Calculated properties

| Formula | Symmetry | Functional | Stiffness coefficient c11 [GPa] | Stiffness coefficient c12 [GPa] | Stiffness coefficient c13 [GPa] | Stiffness coefficient c33 [GPa] | Stiffness coefficient c44 [GPa] |
|---|---|---|---|---|---|---|---|
| intermetallic Sc3IrPd2Al3 | P-62m, no. 189 | DFT (r2SCAN) | 149 | 117 | 97.7 | 183 | 44.6 |